Simulation summary

| Crystal | Space group | Case | Theory | Result |
|---|---|---|---|---|
| NSnTh | P4/nmm, No. 129 | - | DFT-r2SCAN | theoretical density 8.69 g/cm³; formation energy ΔEcp relative to the most competing phases -98 meV/atom; energy of cohesion 6.03 eV per atom; Fermi-level density of states 0.24 per eV per atom |
| As2Pb3S8 | R-3c, No. 167 | - | DFT-r2SCAN | V/N 26 A^3/atom |
| AsClO4Sr2 | Pbcm, No. 57 | - | r2SCAN for the defects, against the other code's G0W0 band edges | p-type doping limit above the G0W0 VBM 2.13 eV; depth of the n-type pinning level below the G₀W₀ quasiparticle CBM 1.00 eV |
| ZnGa2GeAs4 | P-42c | - | r2SCAN+rVV10 | bulk modulus K 74 GPa |
| Pt5Te6 | R-3m, No. 166 | - | r2SCAN+D4 | theoretical density 11.15 g/cm³; formation energy ΔEcp relative to the most competing phases 0 meV/atom; Fermi-level density of states 0.35 per eV per atom |
| O6Rb2SrTi2 | I4/mmm, No. 139 | - | DFT-r2SCAN | heat of formation -2.9 eV per atom |
| B6Sn | R-3m, No. 166 | - | DFT-r2SCAN | V/N 12 A^3/atom |
| Ba10O41Tb20 | Pm, No. 6 | - | DFT-r2SCAN | theoretical density 7.66 g/cm³; formation energy ΔEcp relative to the most competing phases 29 meV/atom |
| Sr2WMoO8 | I-4 | - | DFT-r2SCAN | V/N 15 A^3/atom |
| Ge8O30Ta2Zn9 | R-3, No. 148 | - | DFT-r2SCAN | bulk modulus K 185 GPa |
| Al15BiSb8As8 | C2 | - | HSEsol | magnetization M 0.0 μB/atom |
| AlTaO4 (aluminum tantalate) | Cmmm, No. 65 | - | DFT-HSE06 | calculated Eg (direct) 3.47 eV |
| HfN4ScZr2 | R-3m, No. 166 | - | DFT-r2SCAN | bulk modulus K 253 GPa |
| Ba3Au2Se2 | P-3m1 | - | DFT-r2SCAN | magnetization M 0.0 μB/atom |
| Hf4Zr2SiN8 | I4/mmm | - | DFT-r2SCAN | V/N 12 A^3/atom |
| (10-10) In4Ni8TaTe8 surface | P6_3/mmc, No. 194 | NSP calculation | r2SCAN+rVV10 | surface energy γ 0.8 J/m^2 |